Formula	System	Theory	Remark	Base-10 logarithm of the unimolecular rate constant from the adsorbed state in s⁻¹ at 400 °C
a-SiO2 with an OH site density of 4.1 sites/nm²	reaction O-[C5H13O2Si]* + MoO2Cl2 → O-MoOCl2(O[C5H13O2Si])* at a full inhibitor layer of trimethoxy(propyl)silane (bound by Si(nPr)(OMe)3 + H* → SiC5H13O2* + CH4O; 2.8 per nm²), surface cell area 1.45 nm², p = 10 Pa	transition-state theory on ωB97M-V//r2SCAN+rVV10	not checked against measurements; one patch of a glass that a learned potential made; the slab has a lower form; with estimated vibrations	1.4